{"compound": "Ti3Nb2", "space_group": "I4/mmm", "method": "r²SCAN", "volume [Å³ per atom]": 17.4}
{"compound": "Mg3PdAl3Ge2", "space_group": "P-62m, #189", "method": "r²SCAN", "volume [Å³ per atom]": 17.5}
{"compound": "In6CP2", "space_group": "P-1, #2", "method": "PET-MAD-S 1.6 (machine-learned potential)", "volume [Å³ per atom]": 21.7}
{"compound": "In2GaN3", "space_group": "P-3m1, #164", "method": "PET-OMAD-S (machine-learned potential)", "volume [Å³ per atom]": 11.5}
{"compound": "HfRhZn2", "space_group": "Cmm2, #35", "method": "HSE06", "volume [Å³ per atom]": 16.1}
{"compound": "AgCuAu2Sn2", "space_group": "Cmme, #67", "method": "GGA-PBEsol", "volume [Å³ per atom]": 18.8}
{"compound": "Y4TeSSe4", "space_group": "Cm", "method": "LDA", "volume [Å³ per atom]": 27.1}
{"compound": "Ta2NbAl2", "space_group": "P4/mbm, #127", "method": "r²SCAN", "volume [Å³ per atom]": 16.9}
{"compound": "RbSrSb", "space_group": "P4/nmm, #129", "method": "r²SCAN", "volume [Å³ per atom]": 46.2}
{"compound": "Hf3SnO8", "space_group": "P2, #3", "method": "r²SCAN", "volume [Å³ per atom]": 12.1}
{"compound": "Ag2ZnSnO4", "space_group": "Pc, #7", "method": "r²SCAN", "volume [Å³ per atom]": 15.0}
{"compound": "CsFe2Se3", "space_group": "Cmcm, #63", "method": "SevenNet-l3i5 (machine-learned potential)", "remark": "doubtful: it relaxed to a cell whose proportions differ from the given one's by over 8%", "volume [Å³ per atom]": 29.8}